First-principles data

HISS gives an Ga3-coordinated S that takes the place of an N dangling-bond atom near the interface of SiO₂ deposited on polar-face GaN (1.1 Å from the SiO₂/N-face GaN(0001̄) interface (interface 2), on the GaN side) (remark: one site in one model; not checked against measurements) a passivation reaction energy (negative if exothermic) exchanging atoms with orthorhombic S8 and N2 molecules (Fermi level at mid-gap of GaN) of -1.56 eV.